Formula, System, Functional, Remark, Result
α-cristobalite SiO2(101) with 4.9 NH2 per nm², "etch step (*O)3SiF + HCl(g) → (*O)2SiClF + *OH (HCl breaking the Si-O back bond), 1.63 nm² cell", HSE06-D3(BJ)//r2SCAN+rVV10 with a ωB97M-V cluster correction, "r2SCAN+rVV10 missed its lab check on barriers; a proton is already shared or passed in the adsorbed state; the surface is metastable, as it has a lower form", activation barrier (from the adsorbed state) 1.69 eV
(111)-oriented germanium in which every top surface atom carries one H atom, "etch step (*Ge)3Ge(OCH3) + H2O(g) → (*Ge)2Ge(OCH3)(OH) + *GeH (H2O breaking the Ge-Ge back bond), 1.25 nm² surface cell", HSE06-D3(BJ)//r2SCAN+rVV10 with a ωB97M-V cluster correction, r2SCAN+rVV10 missed its lab check on barriers, activation barrier (from the adsorbed state) 2.32 eV; transition-state energy (relative to the separated reactants) 1.98 eV; reverse barrier 1.20 eV
(10-10) face of beta-Si3N4 carrying 4.5 NH2 and 4.5 NH groups per square nanometer, "etch step (*N)SiF3 + H2O(g) → *NH + SiF3(OH)(g) (H2O breaking the last Si-N back bond; once the site has reacted with 2 HF; the site also has a dative bond to *NH2), 1.32 nm² surface cell", RPBE//r2SCAN+rVV10, r2SCAN+rVV10 missed its lab check on barriers; a higher saddle may lie on the way, activation barrier (from the adsorbed state) 0.86 eV; transition-state energy (relative to the separated reactants) 0.66 eV
(110)-oriented silicon in which every top surface atom carries one H atom, "etch step (*Si)SiH3 + *Si-H → *Si-*Si + SiH4(g) (SiH4 leaving, with a neighbour's H; once the site has reacted with 2 H2), 1.25 nm² surface cell", r2SCAN+rVV10, this method missed its lab check on barriers; a higher saddle may lie on the way; the saddle covers only part of the step, activation barrier 1.52 eV